HISS+SOC run on orthorhombic SrSn₄Se₂S₃ (space group Imm2) (remark: doubtful: the cell and its end members may not have kept one structure) finished: mixing enthalpy with respect to Immm SrSn₄Se₅ and Immm SrSn₄S₅ = 4.619 meV/atom